{"compound": "dicobalt hexacarbonyl tert-butylacetylene adsorbed on hydroxylated monoclinic ZrO2(-111), with 4.5 bridging OH per nm²", "system": "intact molecule, surface coverage 0.75 nm^-2", "method": "r²SCAN+rVV10", "remark": "not checked against measurements; at best metastable, as a reacted form is lower in r2SCAN+rVV10", "ΔE_ads (negative means binding) [eV]": -1.22}
{"compound": "SiMe3(NMe2) adsorbed on hydroxylated wurtzite ZnO(0001), with 5.6 bridging OH per nm²", "system": "intact molecule, surface coverage 0.92 nm^-2", "method": "ωB97M-V//r²SCAN+rVV10", "remark": "not checked against measurements; the slab has an unscreened polarization field; a bond of the surface opens", "ΔE_ads (negative means binding) [eV]": -0.99}
{"compound": "adsorbed OH on rutile TiO2(110) after chlorination to 2.6 terminal plus 2.6 bridging Cl per nm²", "system": "intact molecule, surface coverage 0.87 nm^-2", "method": "ωB97M-V//r²SCAN+rVV10", "remark": "not checked against measurements; depends on the slab's thickness; a bond of the surface opens", "ΔE_ads (negative means binding) [eV]": -2.18}
{"compound": "NH3 adsorbed on Mo(110) precovered with 1.7 PhEt per nm²", "system": "1.75 nm² cell, PhEt: ethylbenzene", "method": "RPBE//rev-vdW-DF2", "remark": "the same calculation in rev-vdW-DF2 missed its lab check on clean surfaces; the search may have missed a lower arrangement of the layer", "binding energy to the surface (negative if bound) [eV]": -0.28}
{"compound": "SOCl2/Si(100) adsorption system, bare p(2×2) substrate with buckled dimers", "system": "intact molecule, surface coverage 0.85 nm^-2", "method": "r²SCAN+rVV10", "remark": "this method missed its lab check; at best metastable, as a reacted form is lower in r2SCAN+rVV10; a bond of the surface opens", "ΔE_ads (negative means binding) [eV]": -2.63}
{"compound": "acetic acid adsorbed on diamond(100)-(2×1), with one H on each dimer atom", "system": "intact molecule, surface coverage 0.99 nm^-2", "method": "rev-vdW-DF2//r²SCAN+rVV10", "remark": "not checked against measurements", "ΔE_ads (negative means binding) [eV]": -0.25}
{"compound": "clean Co(0001) surface with adsorbed methanol", "system": "intact molecule, surface coverage 1.19 nm^-2", "method": "rev-vdW-DF2", "remark": "the same calculation in r2SCAN+rVV10 missed its lab check", "ΔE_ads (negative means binding) [eV]": -0.57}
{"compound": "SiF2 adsorbed on the hydroxylated (0001) surface of α-Al2O3, with 15.3 bridging OH groups per nm²", "system": "intact molecule, surface coverage 0.73 nm^-2", "method": "RPBE-D3//r²SCAN+rVV10", "remark": "not checked against measurements", "ΔE_ads (negative means binding) [eV]": -1.23}
{"compound": "HF adsorbed on the Pt(111) surface", "method": "optB88-vdW//rev-vdW-DF2", "remark": "the same calculation in rev-vdW-DF2 missed its lab check", "binding energy to the surface (negative if bound) [eV]": -0.19}
{"compound": "MoO2Cl2 adsorbed on TiN(111), with a full layer of O in the places of the next N, and H on one O in three", "system": "coverage 1.08 per nm², intact", "method": "rev-vdW-DF2", "remark": "not checked against measurements; an idealized termination", "ΔE_ads (negative means binding) [eV]": -0.99}
{"compound": "HfCp2Cl2 adsorbed on bare θ-TaN(0001), ending in Ta", "system": "intact molecule, surface coverage 1.12 nm^-2", "method": "rev-vdW-DF2", "remark": "the same calculation in r2SCAN+rVV10 missed its lab check; partly dissociated, with a bond stretched by over 18%; the surface is metastable, as it has a lower form; at best metastable, as a reacted form is lower in r2SCAN+rVV10", "ΔE_ads (negative means binding) [eV]": -2.75}
{"compound": "Si(CH3)3(N(C(CH3)(NCH3))(CH3))/Ru(0001)", "method": "RPBE//rev-vdW-DF2", "remark": "the same calculation in rev-vdW-DF2 missed its lab check", "binding energy to the surface (negative if bound) [eV]": 0.62, "reaction energy of formation from gaseous CH4, NH3, SiH4 and H2 [eV]": 7.02}
{"compound": "Al(C2H5)3 on the mixed aluminum/nickel-terminated NiAl (110) surface", "method": "rev-vdW-DF2", "remark": "this method missed its lab check", "binding energy to the surface (negative if bound) [eV]": -1.20, "formation energy w.r.t. Al(s) + CH4(g) + H2(g) [eV]": 3.21}
{"compound": "SiH(NMe2)3 adsorbed on bare amorphous InGaZnO4", "system": "intact molecule, surface coverage 0.86 nm^-2", "method": "r²SCAN+rVV10", "remark": "not checked against measurements; one small patch, and a learned potential made the glass; at best metastable, as a reacted form is lower in r2SCAN+rVV10; a bond of the surface opens", "ΔE_ads (negative means binding) [eV]": -2.84}
{"compound": "SiMe3(NMe2) adsorbed on bare Si0.5Ge0.5(100), with buckled dimers (p(2×2))", "system": "intact molecule, surface coverage 0.82 nm^-2", "method": "RPBE-D3//r²SCAN+rVV10", "remark": "the same calculation in r2SCAN+rVV10 missed its lab check; one random arrangement of the alloy", "ΔE_ads (negative means binding) [eV]": -1.17}
{"compound": "SiCl(CH3)3 adsorbed on the Cu(111) surface", "method": "RPBE//rev-vdW-DF2", "remark": "the same calculation in rev-vdW-DF2 missed its lab check", "binding energy to the surface (negative if bound) [eV]": 0.33, "reaction energy of formation from gaseous CH4, SiH4, HCl and H2 [eV]": 0.42}